At the r²SCAN with HSE06 band edges level, Sb<sub>Te</sub> in double perovskite Ba<sub>2</sub>CaTeO<sub>6</sub> shows a number of unpaired electrons per defect of charge +1 of 0.00, a number of unpaired electrons per defect of charge 0 of 1 and a number of unpaired electrons per defect of charge -1 of 0.00.